diamond cubic silicon (Fd-3m, cubic), interstitial Zr (Zr_i), charge +2, spin 1, about C3v symmetry, nucleus: Si with 4 Si at 2.35 to 2.36 Å, 4.54 Å from the atom with the most spin, mean of 6 alike by PBEsol on HSE06 geometries -> net spin on the atom (in its Voronoi cell) 0.009 electrons